trigonal KNiIrBr₆ (P312) was studied in r²SCAN+U+rVV10, where its m_e* (∥ ab) equals 9.9 m_e and its electron effective mass along the c axis equals 4.5 m_e.
C18H14Te (C2/c) was studied in r²SCAN+rVV10, where its electron mass parallel to the b-axis equals 2.2 m_e and its electron mass 20° off the [101] direction equals 3.3 m_e.
Within r²SCAN+rVV10, rhombohedral NaMg₄Bi₃ (R-3m) is found to have a m_e* (∥ ab) of 0.070 m_e and an electron effective mass along the c axis of 0.12 m_e.
monoclinic Cs₂BaNpSe₄ (P2/m) was studied in r²SCAN+rVV10, where its electron mass parallel to the b-axis equals 4.8 m_e, its electron effective mass m_e* at 9° from a equals 6.5 m_e and its conduction-band effective mass at 9° from the normal to the (001) plane equals 19 m_e.
Within r²SCAN+rVV10, Pr(NO3)3·6H2O (P-1) is found to have an electron effective mass m_e* at 9° from a of 14 m_e, an effective electron mass at 20° to the b* axis of 32 m_e and an electron effective mass in a direction tilted 18 degrees from the c axis of 40 m_e.
C16H12N2O (P1) was studied in r²SCAN+rVV10, where its effective electron mass at 15° to the b* axis equals 13 m_e, its electron mass 12° off the [1−1−1] direction equals 24 m_e and its electron mass 3° off the [101] direction equals 48 m_e.
Within r²SCAN+rVV10, monoclinic Cu₂Al₂Te₃S (C2) is found to have an electron effective mass in a direction tilted 16 degrees from the c axis of 0.24 m_e, an electron mass parallel to the b-axis of 0.25 m_e and an electron effective mass at 16° from the normal to the bc plane of 0.31 m_e.
Lu3O4Br (Cmcm) was studied in r²SCAN, where its a-axis electron effective mass equals 0.31 m_e, its electron effective mass along the c axis equals 0.41 m_e and its electron mass parallel to the b-axis equals 0.47 m_e.
I-copper(I) tetrathiomolybdate was studied in r²SCAN+rVV10, where its m_e* (∥ ab) equals 1.1 m_e and its electron effective mass along the c axis equals 7.4 m_e.
Within r²SCAN+rVV10, rhombohedral Tl₆PbCl₈ (R-3) is found to have a m_e* (∥ ab) of 1.7 m_e and an electron effective mass along the c axis of 0.80 m_e.
orthorhombic NaCe₂N₃ (Immm) was studied in r²SCAN, where its electron effective mass along the c axis equals 10 m_e, its a-axis electron effective mass equals 28 m_e and its electron mass parallel to the b-axis equals 29 m_e.
rhombohedral Ca₂IBr₃ (R-3m) was studied in r²SCAN+rVV10, where its m_e* (∥ ab) equals 0.72 m_e and its electron effective mass along the c axis equals 0.76 m_e.
Within r²SCAN, trigonal KNaPtH₆ (P312) is found to have a m_e* (∥ ab) of 1.2 m_e and an electron effective mass along the c axis of 0.59 m_e.
Within r²SCAN+U, Ca3Cr2Si4O14 (C2/c) is found to have an electron mass parallel to the b-axis of 5.5 m_e and an electron effective mass along the c axis of 25 m_e.
orthorhombic Ba₅Ir₂O₁₀ (C222₁) was studied in r²SCAN, where its a-axis electron effective mass equals 10 m_e, its electron mass parallel to the b-axis equals 13 m_e and its electron effective mass along the c axis equals 20 m_e.
rhombohedral AgBi(SO₄)₂ (R-3) was studied in r²SCAN, where its m_e* (∥ ab) equals 0.62 m_e and its electron effective mass along the c axis equals 0.89 m_e.